First-principles data

1. PdCo₃Si₄ (space group R3, #146): vdW-DF3-opt2 DOS near EF (about ±0.2 eV) 0.424 states/eV per atom
2. MoTi₃Si₂ (space group Fmm2, #42), uniaxial strain ∥ [010]: -1%: MS-B86bl DOS near EF (about ±0.2 eV) 0.746 states/eV per atom, strain-induced change in total energy 1.494 meV per atom, uniaxial stress σ (positive in tension) -2.979 GPa
3. AlHfC₂ (space group P4/mmm, #123): DFT-HSE06 DOS near EF (about ±0.2 eV) 0.508 states/eV per atom, avg. Fermi velocity vF 4.773 10⁵ m/s
4. W₃Zr₂TaC₃ (space group P3m1, #156): MGGAC DOS near EF (about ±0.2 eV) 0.401 states/eV per atom
5. RhLaP (space group I4₁md, #109): DFT-PBEsol DOS near EF (about ±0.2 eV) 0.553 states/eV per atom, direction-averaged ωp 3.123 eV, in-plane Drude plasma frequency 3.352 eV, intraband plasma energy for polarisation parallel to the c axis 2.604 eV, direction-averaged ρλ 19.96 10⁻¹⁶ Ω m², (ρλ)_ab 17.58 10⁻¹⁶ Ω m²
6. SnInAu₂ (space group I4̄m2, #119), in the unit cell of Au₂PdSn: DFT (LDA) DOS near EF (about ±0.2 eV) 0.336 states/eV per atom, avg. Fermi velocity vF 10.67 10⁵ m/s
7. ordered W₀.₇₅Mo₀.₂₅ (space group P4/nmm, #129): optB88-vdW (remark: doubtful) DOS near EF (about ±0.2 eV) 0.484 states/eV per atom
8. B₅N₃As₂ (space group Imm2, #44): DFT-PBEsol DOS near EF (about ±0.2 eV) 0.043 states/eV per atom, shear modulus (VRH average) 181.3 GPa, polycrystalline Young's modulus (Hill) 425.5 GPa, Poisson's ratio (Voigt–Reuss–Hill average) 0.173, polycrystalline longitudinal elastic wave velocity vl 9.811 km s⁻¹, speed of sound (shear waves, polycrystal) 6.168 km s⁻¹
9. PdPt₂Cr (space group P4/mmm, #123): DFT (LDA) DOS near EF (about ±0.2 eV) 1.200 states/eV per atom, avg. Fermi velocity vF 2.899 10⁵ m/s, spin polarization around the Fermi energy 59.47 %, maximum local spin moment 2.664 μ_B
10. HfAgGa (space group P-6m2), on the lattice of HfPdGa: DFT-HSE06 DOS near EF (about ±0.2 eV) 0.380 states/eV per atom, avg. Fermi velocity vF 6.352 10⁵ m/s
11. Al₂FeMn (space group P4/mmm, #123), +2% (100) biaxial strain, out-of-plane dimension fixed: LDA (VWN) DOS near EF (about ±0.2 eV) 0.884 states/eV per atom, avg. Fermi velocity vF 2.512 10⁵ m/s, spin polarization around the Fermi energy -45.49 %, maximum local spin moment 2.209 μ_B
12. Cu₃Ti₅ (space group Im3̄m, #229): HSE12 DOS near EF (about ±0.2 eV) 1.106 states/eV per atom
13. NiCoTe₂O₂ (space group P4mm, #99): LDA+U DOS near EF (about ±0.2 eV) 0.711 states/eV per atom, spin polarization around the Fermi energy -12.53 %, maximum local spin moment 2.202 μ_B
14. TiPdNiGa (space group F-43m), on the lattice of TiPdNiAl: DFT-HSE06 DOS near EF (about ±0.2 eV) 0.551 states/eV per atom, spin polarization around the Fermi energy 8.30 %, maximum local spin moment 0.182 μ_B
15. AlNiRuMg (space group F4̄3m, #216): DFT (LDA) DOS near EF (about ±0.2 eV) 0.387 states/eV per atom, avg. Fermi velocity vF 5.925 10⁵ m/s
16. ordered Mg₀.₇₅Cd₀.₂₅ (space group Fm3̄m, #225), in the unit cell of Mg₃Nd: PBEsol+SOC DOS near EF (about ±0.2 eV) 0.425 states/eV per atom
17. AgAuSc (space group I4mm, #107): DFT-r2SCAN DOS near EF (about ±0.2 eV) 0.349 states/eV per atom, avg. Fermi velocity vF 5.746 10⁵ m/s
18. SrAuZn2Ga (space group I4mm): DFT-HSE06 DOS near EF (about ±0.2 eV) 0.416 states/eV per atom
19. ZnCu₂GeSeSTe₂ (space group Cm, #8): DFT-r2SCAN DOS near EF (about ±0.2 eV) 0.068 states/eV per atom
20. Al₂FeSi (space group P6₃/mmc, #194): DFT-PBEsol DOS near EF (about ±0.2 eV) 0.360 states/eV per atom, shear modulus (VRH average) 68.78 GPa, polycrystalline Young's modulus (Hill) 179.9 GPa, C11 270.4 GPa, C12 190.5 GPa, C13 52.79 GPa
21. ZnRhTi₂ (space group Fm3̄m, #225), in the unit cell of Sc₂RhZn: DFT-HSE06 DOS near EF (about ±0.2 eV) 0.969 states/eV per atom, avg. Fermi velocity vF 2.803 10⁵ m/s
22. W₃Ru₂CN₄ (space group P3m1, #156): DFT-PBEsol DOS near EF (about ±0.2 eV) 0.580 states/eV per atom, spin polarization around the Fermi energy 2.95 %, maximum local spin moment 0.227 μ_B
23. L21 InCu₂Sc, -1% isotropic strain within the (001) plane: DFT (LDA) DOS near EF (about ±0.2 eV) 0.349 states/eV per atom, avg. Fermi velocity vF 5.946 10⁵ m/s, strain-induced change in total energy 1.424 meV per atom, mean in-plane stress σ∥ (positive = tensile) -1.373 GPa
24. Ni₂W (space group Immm, #71), in the unit cell of WPt₂: WC DOS near EF (about ±0.2 eV) 0.817 states/eV per atom, avg. Fermi velocity vF 3.367 10⁵ m/s